compound  space group  case  method  result
IrMo₄Nb₅  P4/mmm  -  DFT (r2SCAN)  density of states at the Fermi energy including spin-orbit interaction 0.54 per eV per atom
Al₃Rh₂FeZr₂Hf  Amm2  -  DFT (r2SCAN)  number of electrons in occupied 5d states per Hf atom 3.0; EF-referenced center of mass of the occupied Hf 5d partial DOS -2.61 eV; number of electrons in occupied 4d states per Zr atom 3.0; EF-referenced center of mass of the occupied Zr 4d partial DOS -2.43 eV; number of electrons in occupied 3d states per Fe atom 6.9; EF-referenced center of mass of the occupied Fe 3d partial DOS -2.06 eV
MoTa₄Se₁₀  R3m  -  r2SCAN+rVV10  molybdenum electric field gradient (Vzz) -8.43 ×10²¹ V/m²; quadrupole asymmetry parameter for molybdenum 0.00; modulus of the molybdenum nuclear quadrupole coupling e²Qq/h 4.48 MHz; highest Mo NQR frequency 1.34 MHz
MoNa₃O₄Cl  P4/nmm  -  DFT (r2SCAN)  average volume of sodium atoms by Bader partitioning 8.6 Å^3; average volume of molybdenum atoms by Bader partitioning 11.3 Å^3; average volume of oxygen atoms by Bader partitioning 19.2 Å^3; average volume of chlorine atoms by Bader partitioning 33.3 Å^3
GaGd₃O  Pm3̄m  -  DFT (r2SCAN)  interband imaginary permittivity ε″ at 3 eV 10; interband imaginary permittivity ε″ at 5 eV 6.5
ZrCa₂Se₄  Pbam  -  r2SCAN+rVV10  mean atomic volume 25.7 Å³ per atom
Au₂Ba₂Sb  C2/m  121Sb Mössbauer spectrum  r2SCAN+rVV10  Sb Mössbauer shift δ (w.r.t. InSb) 0.68 mm/s; nuclear quadrupole coupling constant of antimony 8.09 mm/s; antimony electric field gradient (Vzz) -18.5 ×10²¹ V/m²; quadrupole asymmetry parameter for antimony 0.27
Na3BN2  P21/c  -  DFT (r2SCAN)  electron effective mass me* at 7° from c 0.40 m_0; electron effective mass along b 0.48 m_0; effective mass of electrons at an angle of 7° to the normal of the (100) plane 0.52 m_0